formula & symmetry & case & functional & result \\
\hline
D019 Fe$_{3}$Ga & - & +1.6% isotropic strain within the (10-10) plane & PBEsol+DMFT & long-time d-shell moment in the paramagnet (maximum over sites) 1.678 Bohr magnetons; maximum short-time (τ = 0) d-shell moment 2.274 Bohr magnetons \\
CaRhN & P42/mmc & - & PBEsol+DMFT & long-time d-shell moment in the paramagnet (maximum over sites) 0.109 Bohr magnetons; maximum short-time (τ = 0) d-shell moment 1.233 Bohr magnetons; mass enhancement m*/m 1.125 \\
Mn4CN & Fdd2, orthorhombic & - & PBEsol+DMFT & long-time d-shell moment in the paramagnet (maximum over sites) 2.434 Bohr magnetons; maximum short-time (τ = 0) d-shell moment 2.984 Bohr magnetons \\
D022 Al$_{3}$V & I4/mmm & - & PBEsol+DMFT & long-time d-shell moment in the paramagnet (maximum over sites) 0.176 Bohr magnetons; maximum short-time (τ = 0) d-shell moment 1.846 Bohr magnetons; mass enhancement m*/m 1.264 \\